DFT results

When dhcp aluminum (P63/mmc) is calculated with DFT-r2SCAN (remark: without LO-TO splitting), the highest optical phonon frequency at Γ is 344 1/cm.

When CuGeSbSe (R3m) is calculated with MACE-MPA-0 (machine-learned potential), the ΔH_f is -0.11 eV/atom.